Calculated properties

Crystal; Symmetry; Case; Functional; Density of states within about 0.4 eV of the Fermi level [states/eV per atom]
cubic YScIrNi; #216; neutral antisite Ni on the Ir sublattice (Ni_Ir), 32-atom cell; DFT-PBEsol; 0.590
monoclinic Hf2NiAs; #11; -; DFT-PBEsol; 0.664